Calculated properties

| Crystal | Case | Method | Remark | Valence band maximum below the vacuum level [eV] |
|---|---|---|---|---|
| InB3N2P2 | free-standing 2D crystal | DFT (r2SCAN) | doubtful | 5.0 |
| B2NP | free-standing 2D crystal, using the B2NAs cell parameters | hybrid DFT (HSE06) | - | 6.1 |
| ordered SnS1.5Se0.5 | free-standing 2D crystal | hybrid DFT (HSE06) | - | 6.9 |
| Sn3S4Se2 | free-standing 2D crystal, in-plane εxx = εyy = +3% | DFT (LDA) | - | 6.6 |
| CdSn5O6 | sheet, -0.8% biaxial strain in its plane | DFT (LDA) | doubtful | 5.1 |
| BiOBr | free-standing 2D crystal, using the BiOCl cell parameters | DFT (r2SCAN) | - | 7.5 |
| silver fluoride AgF | free-standing 2D crystal, in-plane εxx = εyy = +2% | AM05 | - | 5.8 |
| NbSe2Cl2 | sheet, +2% uniaxial strain in its plane, at right angles to a shortest lattice vector | HSE12 | - | 6.1 |
| BiOCl | free-standing 2D crystal | DFT (r2SCAN) | - | 7.7 |
| Sn4Se3Te | sheet, on the lattice of Ge4Se3Te | DFT (LDA) | doubtful: the cells may differ in a second way, such as a distortion that only some of them made, so their differences needn't come from the stated change | 3.9 |
| GeBiSbTe4 | free-standing 2D crystal, in-plane εxx = εyy = +3.6% | HSEsol | doubtful | 5.8 |
| As5P | free-standing 2D crystal | DFT-PBEsol | doubtful | 4.1 |